Computed values

MgAu6Ga2 [P-62m] was studied in PBE, where its shear modulus μ equals 18 GPa and its Young's modulus of elasticity equals 52 GPa. NiPdIn2 [C2/m, no. 12] was studied in r2SCAN, where its shear modulus μ equals 44 GPa and its Young's modulus of elasticity equals 117 GPa. Within r2SCAN, Eu2GaSi3 [P-3m1, no. 164] is found to have a shear modulus μ of 47 GPa and a Young's modulus of elasticity of 113 GPa. Ti2SbS [P63/mmc] was studied in PBE, where its shear modulus μ equals 66 GPa and its Young's modulus of elasticity equals 166 GPa.